Computed values

electron-impact cracking of WClBr₄ gas to WBr₄⁺ + Cl + 2e⁻ / PBE0-D3(BJ)//ωB97X-D3(BJ) (remark: not checked against measurements) / thermochemical threshold E$_{th}$(0 K): 10.49 eV
electron-induced heterolytic cleavage CF$_{3}$CH$_{2}$CF$_{3}$ → CF$_{3}$CH$_{2}$CF$_{2}$⁺ + F⁻ in the gas phase, parent molecule: 1,1,1,3,3,3-hexafluoropropane / r2SCAN-D4//ωB97X-D3(BJ) (remark: not checked against measurements) / thermochemical threshold E$_{th}$(0 K): 10.23 eV
gas-phase dissociative electron attachment e⁻ + SnMe(OH) → SnMe⁻ + OH / CCSD(T)//ωB97X-D3(BJ) (remark: not checked against measurements) / thermochemical threshold E$_{th}$(0 K): 3.05 eV
dissociative attachment process e + MgBr(OH) → Br⁻ + Mg(OH) in the gas phase / B2GP-PLYP-D3(BJ)//ωB97X-D3(BJ) (remark: not checked against measurements) / thermochemical threshold E$_{th}$(0 K): 0.89 eV
appearance of Br⁺ from gaseous RuBr$_{4}$ under electron impact (co-products: RuBr$_{3}$ + 2 e⁻) / CCSD(T)//ωB97X-D3(BJ) (remark: not checked against measurements) / thermochemical threshold E$_{th}$(0 K): 13.71 eV
the gas-phase dissociative electron attachment e⁻ + MoF2Cl2 → MoFCl2 + F⁻ / ωB97M-V//ωB97X-D3(BJ) (remark: not checked against measurements) / thermochemical threshold E$_{th}$(0 K): 1.22 eV
gas-phase dissociative ionization e⁻ + ZnCl(OEt) → Zn(OEt) + Cl⁺ + 2 e⁻ / CCSD(T)//ωB97X-D3(BJ) (remark: not checked against measurements) / thermochemical threshold E$_{th}$(0 K): 17.45 eV
gas-phase dissociative electron attachment e⁻ + LaCl3(SMe2) → LaCl2(SMe2)⁻ + Cl / r2SCAN-D4//ωB97X-D3(BJ) (remark: not checked against measurements; a ground state's spin is unsure) / thermochemical threshold E$_{th}$(0 K): 4.50 eV
gas-phase dissociative ionization e⁻ + SiF2(SMe) → SiF(SMe)⁺ + F + 2 e⁻ / CCSD(T)//ωB97X-D3(BJ) (remark: not checked against measurements) / thermochemical threshold E$_{th}$(0 K): 13.66 eV
the gas-phase dissociative electron attachment e⁻ + YCl2I → YCl2⁻ + I / PBE0-D3(BJ)//ωB97X-D3(BJ) (remark: not checked against measurements) / thermochemical threshold E$_{th}$(0 K): 2.48 eV
the gas-phase ion-pair formation e⁻ + BeI → Be⁺ + I⁻ + e⁻ / B2GP-PLYP-D3(BJ)//ωB97X-D3(BJ) (remark: not checked against measurements) / thermochemical threshold E$_{th}$(0 K): 8.43 eV
the gas-phase dissociative electron attachment e⁻ + AgI → Ag⁻ + I / CCSD(T)//ωB97X-D3(BJ) (remark: not checked against measurements; includes a large, rough spin-orbit shift) / thermochemical threshold E$_{th}$(0 K): 1.07 eV
dissociative electron attachment to gas-phase GeH$_{2}$(NH$_{2}$)$_{2}$ producing GeH$_{2}$(NH$_{2}$)⁻ and NH$_{2}$ / ωB97M-V//ωB97X-D3(BJ) (remark: not checked against measurements) / thermochemical threshold E$_{th}$(0 K): 2.16 eV
the gas-phase dissociative electron attachment e⁻ + MoMe(CO)3 → Mo(CO)3⁻ + CH3 / CCSD(T)//ωB97X-D3(BJ) (remark: not checked against measurements) / thermochemical threshold E$_{th}$(0 K): 0.24 eV
dissociative attachment process e + CoOCl$_{2}$ → Cl⁻ + CoOCl in the gas phase / ωB97M-V//ωB97X-D3(BJ) (remark: not checked against measurements; the double hybrid and the other functionals disagree) / thermochemical threshold E$_{th}$(0 K): -1.99 eV
dissociative electron attachment to gas-phase NiF(OH) producing NiF⁻ and OH / ωB97M-V//ωB97X-D3(BJ) (remark: not checked against measurements; a ground state's spin is unsure; an electronic state is unsure) / thermochemical threshold E$_{th}$(0 K): 2.61 eV
gas-phase ion-pair formation e⁻ + AlH2(OiPr) → AlH(OiPr)⁺ + H⁻ + e⁻ / B2GP-PLYP-D3(BJ)//ωB97X-D3(BJ) (remark: not checked against measurements) / thermochemical threshold E$_{th}$(0 K): 9.62 eV
appearance of I⁺ from gaseous CoI(CO) under electron impact (co-products: Co(CO) + 2 e⁻) / B2GP-PLYP-D3(BJ)//ωB97X-D3(BJ) (remark: not checked against measurements; includes a large, rough spin-orbit shift) / thermochemical threshold E$_{th}$(0 K): 14.00 eV
SiI$_{3}$⁻ formation by electron attachment to gas-phase SiClI$_{3}$ with loss of a neutral chlorine atom / CCSD(T)//ωB97X-D3(BJ) (remark: not checked against measurements) / thermochemical threshold E$_{th}$(0 K): 1.01 eV
gas-phase dissociative electron attachment e⁻ + CH2tBu → CH3C(CH)(CH3)2⁻ + H, parent molecule: neopentyl radical / B2GP-PLYP-D3(BJ)//ωB97X-D3(BJ) (remark: not checked against measurements) / thermochemical threshold E$_{th}$(0 K): 3.97 eV
the gas-phase dissociative ionization e⁻ + BMe(NH2) → B(NH2) + CH3⁺ + 2 e⁻ / r2SCAN-D4//ωB97X-D3(BJ) (remark: not checked against measurements) / thermochemical threshold E$_{th}$(0 K): 13.29 eV
gas-phase dissociative ionization e⁻ + Si(nPr)Cl → SiCl + nPr⁺ (rearranged) + 2 e⁻ / r2SCAN-D4//ωB97X-D3(BJ) (remark: not checked against measurements) / thermochemical threshold E$_{th}$(0 K): 9.95 eV
electron-impact cracking of WH$_{2}$F$_{2}$ gas to WH$_{2}$F⁺ + F + 2e⁻ / CCSD(T)//ωB97X-D3(BJ) (remark: not checked against measurements; a ground state's spin is unsure) / thermochemical threshold E$_{th}$(0 K): 14.28 eV
gas-phase dissociative electron attachment e⁻ + Hf(vinyl)Cl3 → Hf(vinyl)Cl2 + Cl⁻ / B2GP-PLYP-D3(BJ)//ωB97X-D3(BJ) (remark: not checked against measurements) / thermochemical threshold E$_{th}$(0 K): 1.80 eV